We ran r2SCAN+rVV10 on dilute C at the Se position (C_Se) in wurtzite-stannite Ag2HgSnSe4 and found that its heat of solution at saturation is 4.11 eV and its change of volume is -32.3 Å³ per solute atom.
We ran r2SCAN on an isolated Se impurity in orthorhombic Ca3Rh8B6 (Fmmm) (remark: it replaces B) and found that its heat of solution at saturation is 3.44 eV and its change of volume is 11.2 Å³ per solute atom.
When a dilute V solute in MnPt (P4/mmm) is calculated with r2SCAN (remark: it replaces Mn), the heat of solution at saturation is 0.15 eV, the change of volume is 0.0 Å³ per solute atom and the solute moment is 2.2 μB.
We ran r2SCAN on a dilute Mn solute in SrPtIn (Pnma) (remark: it replaces In) and found that its heat of solution at saturation is 0.33 eV, its change of volume is -4.4 Å³ per solute atom and its solute moment is 4.3 μB.